DFT results

crystal  symmetry  case  functional  remark  result
HfGaAl2  P4/mmm  -  revTPSS  doubtful  Fermi velocity averaged over the Fermi surface 7.436 10⁵ m/s
Mg2SrBr6  P-62m, #189  -  r²SCAN  doubtful  reciprocal of the direction-averaged inverse hole effective mass 0.862 mₑ
Y2BiO2  I4/mmm  +4.5% uniaxial strain along [100], other dimensions held  GGA-PBEsol  -  lowest ω_opt(Γ) (< 0 if imaginary) 50.92 1/cm
K2H6GeO6  R-3, #148  on the lattice of K2H6PbO6  mBJ  -  calculated smallest valence-to-conduction band gap at the same k-point 6.934 eV